DFT results

Q: What does HSE06 ΔSCF on r2SCAN geometries give for a metal with a share of the trapped electrons at interstitial H (charge -1; with two electrons trapped on metals) in amorphous multicomponent oxide with In, Ga and Zn cations in a mole ratio of 2:2:1 (remark: not checked against measurements; a learned potential made the glass; without the cell's charged background, about 0.2 eV higher per unit of positive charge; some sites may ionize in a larger cell; some sites aren't minima in HSE06; some sites include a lasting rearrangement of the glass; most sites are probably less stable than at charge +1)?
A: The mean In 3d core-level binding-energy shift over the 10 sites bonded to 3 O (relative to the In mean in the defect-free film) is -0.31 eV, the mean In 3d core-level binding-energy shift over the 18 sites bonded to 4 O (relative to the In mean in the defect-free film) is -0.45 eV, the mean In 3d core-level binding-energy shift over the 11 sites bonded to 5 O (relative to the In mean in the defect-free film) is -0.55 eV, the Zn 2p core-level shift (CLS) averaged over 6 Zn sites and referenced to the mean Zn binding energy in the defect-free film is -0.27 eV, the lowest Zn 2p binding energy shift among 6 Zn sites with respect to the Zn average in the defect-free film is -0.32 eV and the E_b(Zn 2p, highest of 6 Zn sites) − E_b(Zn 2p, defect-free film mean) is -0.14 eV.